Calculated properties

With r2SCAN meta-GGA, we obtain for the (011) surface of Mg2RhBeB5 [Pbam] an E_surf of 1.80 J/m2.
With r2SCAN meta-GGA, we obtain for Ge31As12 [R32] a volume per atom of 26.6 Å3/atom.